Calculated properties

Task: estimate the Meep, on r2SCAN with the gap of G0W0@r2SCAN result for NaAgSnS$_{3}$ [Cc] (gap: G0W0, wavelength: 193, period: 100, width: 30, height: 150).
Answer: extinction ratio of the wire-grid polariser at a wavelength of 193 nm 42.9 dB and WGP transmission T (λ = 193 nm) 27 %

Task: estimate the Meep, on r2SCAN with the gap of HSE06 result for Ba$_{3}$Y$_{4}$O$_{9}$ [R32].
Answer: extinction ratio of the wire-grid polariser at a wavelength of 193 nm 12.4 dB and WGP transmission T (λ = 193 nm) 45 %

Task: estimate the Meep, on r2SCAN with the gap of HSE06 result for Al$_{3}$Ti$_{4}$Ta$_{2}$NbO$_{20}$ [C2/m].
Answer: extinction ratio of the wire-grid polariser at a wavelength of 193 nm 34.3 dB and WGP transmission T (λ = 193 nm) 26 %

Q: What does Meep, on r2SCAN with the gap of HSE06 give for Na$_{3}$Se$_{4}$ [C2] (gap: HSE06, wavelength: 193, period: 100, width: 30, height: 150)?
A: The extinction ratio of the wire-grid polariser at a wavelength of 193 nm is 26.3 dB and the WGP transmission T (λ = 193 nm) is 30 %.

Q: What does Meep, on r2SCAN give for Y2AsBr2 [R-3m, #166] (gap: HSE06, wavelength: 193, period: 100, width: 30, height: 150)?
A: The extinction ratio of the wire-grid polariser at a wavelength of 193 nm is 40.7 dB and the WGP transmission T (λ = 193 nm) is 26 %.

Q: What does Meep, on r2SCAN with the gap of HSE06 give for GeClF [P2$_{1}$3]?
A: The extinction ratio of the wire-grid polariser at a wavelength of 193 nm is 43.2 dB and the WGP transmission T (λ = 193 nm) is 28 %.

Task: estimate the Meep, on r2SCAN with the gap of HSE06 result for HfGe$_{2}$N$_{4}$ [P$\bar{3}$m1].
Answer: extinction ratio of the wire-grid polariser at a wavelength of 193 nm 30.4 dB and WGP transmission T (λ = 193 nm) 23 %

Task: estimate the Meep, on r2SCAN+U with the gap of HSE06 result for AgPb$_{2}$IO$_{6}$ [Pa$\bar{3}$] (gap: HSE06, wavelength: 193, period: 100, width: 30, height: 150).
Answer: extinction ratio of the wire-grid polariser at a wavelength of 193 nm 32.1 dB and WGP transmission T (λ = 193 nm) 26 %